When Gd2Ti2O7 in C2/m, no. 12 is calculated with r2SCAN and HSE06, the maximum polar LO phonon wavenumber is 933 1/cm.
We ran r2SCAN+U on Rb2NiF6 in Fm-3m, no. 225 and found that its maximum polar LO phonon wavenumber is 675 1/cm.